DFT results

Calculations on LiZn₂GaS₄ in I4̄2m (biaxially strained by -2.4% in the (100) plane) with r²SCAN yield an atomic volume of 19.2 Å^3/atom.